DFT results

formula, symmetry, case, functional, remark, result, measured
TaMoC2, P-6m2, -, MACE-MPA-0 (machine-learned potential), -, incompressibility 361 GPa, -
ZrTaBSn, #156, -, OFR2, -, formation energy per atom -0.5 eV/atom, -
Ti4InO3, #194, on the lattice of Ti4InN3, HSE06 hybrid DFT, -, computed Eg 0.0 eV, -
Ti5Mo4, #164, +1.2% biaxial strain in the (10-10) plane, GGA-PBEsol, -, average volume per atom 16 Å3/atom, -
chalcopyrite AgInTe2, -, -, r2SCAN meta-GGA, -, computed Eg 0.5 eV, "band gap = 0.95 eV (300 K, thermal gap)"
Ba2CoAl, #160, -, GGA-PBEsol, -, average volume per atom 34 Å3/atom, -
Ag2Cd2InGa, #6, +2.4% biaxial strain in the (001) plane, HSE06 hybrid DFT, doubtful: it relaxed to a cell whose proportions differ from the given one's by over 8%, average volume per atom 21 Å3/atom, -
La2FeAlO6, #12, +2% biaxial strain in the (001) plane, r2SCAN meta-GGA, doubtful, electron band mass 2.60 m_0, -
PbMn2Cl6, P-31m, -, r2SCAN meta-GGA, -, magnetization M 1.1 Bohr magnetons per atom, -
PtSiCSn, Pmm2, -, DFT-LDA, -, DOS near EF (about ±0.2 eV) 0.317 states/eV per atom, -
MgRhNiIn, F-43m, -, GGA-PBEsol, -, DOS near EF (about ±0.2 eV) 0.553 states/eV per atom; avg. Fermi velocity vF 4.519 10⁵ m/s; arithmetic mean of the Voigt and Reuss shear moduli 48.87 GPa; VRH-averaged elastic modulus E 132.3 GPa; elastic tensor component C11 173.1 GPa; elastic tensor component C12 140.3 GPa, -
Cs2InI5, #123, -, PBEsol+D3(BJ), doubtful, harmonic mean of the directional hole effective masses 0.907 m_0, -
K2MoBr5I, I4mm, -, GGA-PBEsol, -, DOS near EF (about ±0.2 eV) 0.537 states/eV per atom; near-EF spin polarization 100 %; largest local magnetic moment (spin contribution) 1.599 μB, -
BaCuTe2, #129, "+1% biaxial strain in the (001) plane, other dimensions held", HSE06 hybrid DFT, -, computed Eg 0.0 eV, -
PdAuAl2, #123, -, DFT-LDA, -, DOS near EF (about ±0.4 eV) 0.239 states/eV per atom; energy relative to the P-3m1 phase -82.50 meV per atom, -
Pb3SnSe3Te, Amm2, -2% biaxial strain in the (001) plane, r2SCAN meta-GGA, -, length of lattice vector a 4.316 Å; b 12.22 Å; cell length c 8.938 Å; D_calc 7.785 g/cm³; mean NN distance 3.026 Å; shortest Sn–X distance (X in the first shell) 2.999 Å, -